DFT results

SiCl adsorbed on Ni/Si-terminated NiSi(111) (surface cell area 1.16 nm²) was studied in optB88-vdW//rev-vdW-DF2 (remark: not checked against measurements), where its mean formation energy per adsorbate (0.9 per nm², against SiH4(g), HCl(g) and H2(g)) equals -1.77 eV, its mean formation energy per adsorbate (3.5 per nm², against SiH4(g), HCl(g) and H2(g)) equals -1.53 eV, its mean formation energy per adsorbate (6.9 per nm², against SiH4(g), HCl(g) and H2(g)) equals -1.30 eV, its mean formation energy per adsorbate (8.6 per nm², against SiH4(g), HCl(g) and H2(g)) equals -1.21 eV and its mean formation energy per adsorbate (9.5 per nm², against SiH4(g), HCl(g) and H2(g)) equals -1.07 eV.
Within r²SCAN+rVV10, vacancy-compensated layered hexagonal Al0.75Sc0.25N (buckling fixed at zero, 18.8 cation% Zn, 6.25% of N sites vacant) (zero pressure, one Al27Sc12Zn9N45 SQS) is found to have an effective coordination number of Al of 4.3, a mean bond length of Al of 1.953 Å, an effective coordination number of Zn of 3.8, a mean bond length of Zn of 2.044 Å, an effective coordination number of Sc of 4.7 and a mean bond length of Sc of 2.111 Å.
Within RPBE//rev-vdW-DF2, the reaction Ru(CO)3* → Ru(CO)2* + CO* on Ru(0001) (remark: this method puts whole depositions too far uphill) is found to have a reaction energy (each species adsorbed separately) of -0.05 eV.
An N atom (bonded to 2 C and Zr, and to Mg of the surface; one of 3 alike) of intact adsorbed Zr(NEtMe)4 on bare MgO(100) (coverage 0.71 per nm²) was studied in HSE06 ΔSCF on r²SCAN+rVV10 geometries (remark: not checked against measurements), where its core-level N 1s binding-energy shift (relative to N bonded to 2 C and Zr in gaseous Zr(NEtMe)4) equals -0.37 eV.
V_O in O4 Si1 Zr1 (I41/amd) (charge +2, atom: O with 2 Si at 1.65 to 1.75 Å and 1 Zr at 2.33 Å, 4.2 Å from the defect) was studied in HSE06 ΔSCF on r²SCAN geometries (remark: such values missed their lab check), where its core-level O 1s binding-energy shift (relative to the perfect crystal) equals 1.80 eV.
Cu (Fm-3m) (uniaxial tension along [100] superimposed on a constant hydrostatic tensile stress of 2 GPa, other stress components relaxed, stress and strain relative to the hydrostatic state) was studied in r²SCAN (remark: past the first instability in r2SCAN), where its stiffness of the softest long-wavelength acoustic wave (at 12.5% tensile strain) equals -6.6 GPa, its stiffness of the softest long-wavelength acoustic wave (at 15% tensile strain) equals -11.0 GPa, its stiffness of the softest long-wavelength acoustic wave (at 22.5% tensile strain) equals -21.2 GPa and its stiffness of the softest long-wavelength acoustic wave (at 30% tensile strain) equals -26.1 GPa.
Within HSE06 (partly with r²SCAN force constants) + T-matrix and Boltzmann transport, interstitial Mg in zinc-blende GaP (F-43m) (charge +2, no free-carrier scattering, 1e20 defects/cm³) (remark: the same calculation in r2SCAN missed its lab check on dopants that give free carriers; the defect's scattering is probably a little low) is found to have a reduction of the lattice thermal conductivity at 300 K of 45 % and an added thermal resistivity at 300 K of 7.1 m K/kW.
Within HSE06 ΔSCF on r²SCAN geometries, an O atom (neighbours In at 2.08 Å (which has 5 O), In at 2.11 Å (5 O), In at 2.24 Å (6 O), In at 2.29 Å (7 O); 2.52 Å from the defect) at interstitial H (charge -1; as H on metal; nearest metals In at 1.9 Å, In at 2.0 Å, In at 2.8 Å, In at 2.8 Å and In at 3.3 Å) in amorphous In2O3 (a-In2O3) (remark: not checked against measurements; a learned potential made the glass; usually not the lowest form at this charge; without the cell's charged background, about 0.2 eV higher per unit of positive charge) is found to have a core-level O 1s binding-energy shift (relative to its element's mean in the defect-free film) of -0.49 eV.
Within r²SCAN+rVV10, wurtzite Al0.583Sc0.417N, 180° domain wall, (21-30) wall plane (IDB* with kinks 2.5 u.c. apart, migration step = shift of the existing kinks, one random sample, N = 216 sites) is found to have a mean bond length of Al (inside a domain) of 1.917 Å, a mean bond length of Sc (inside a domain) of 2.088 Å, a mean bond length of Al (at the wall) of 1.919 Å and a mean bond length of Sc (at the wall) of 2.079 Å.
The reaction SiH2Cl2(g) → SiHCl2* + H* (dissociative adsorption) at the two atoms of one dimer (bare Ge and bare Ge) on bare (2×1) surface of three epitaxial Ge layers on Si(001) (2.36 nm² surface cell) was studied in transition-state theory on HSE06-D3(BJ)//r²SCAN+rVV10 (remark: r2SCAN+rVV10 missed its lab check on barriers), where its log10 of the rate constant of crossing the barrier in s⁻¹ (from the adsorbed state, 800 °C) equals 9.1 and its log10 of the rate constant of crossing the barrier in s⁻¹ (from the adsorbed state, 1000 °C) equals 9.6.
Sb_Ta in B1 TaC was studied in PBEsol (remark: not checked against measurements), where its relaxation volume equals 5.2 Å³, its slope of the formation energy with tensile biaxial strain in the (001) plane equals -185 meV/% and its slope of the formation energy with tensile strain under uniaxial stress along [100] equals -79 meV/%.
gaseous Ru(CO)4 (name: tetracarbonylruthenium) was studied in binary-encounter-Bethe (BEB) theory on Hartree-Fock orbitals with an ωB97M-V threshold (remark: not checked against measurements; Hartree-Fock's electronic state may differ from DFT's), where its peak total electron-impact ionization cross section equals 15.3 Å² and its electron energy at the peak of the ionization cross section equals 92 eV.